DFT results

MgAl2SeSTe2 (space group P1)
functional: MACE-MPA-0 (machine-learned potential)
lowest q = 0 optical phonon frequency ν_opt (minus sign if imaginary): 62.41 cm^-1